Simulation summary

* MgMnSiO4 (space group Pnma), element: Mg: r²SCAN+U average binding energy of the Mg atoms 6.34 eV per atom, V_avg for 100% Mg extraction 3.17 V, volume change upon magnesium uptake relative to the magnesium-free structure 24.9 %, decomposition energy after full magnesium extraction (negative if stable) 209 meV atom⁻¹, average voltage for complete magnesium deintercalation 3.17 V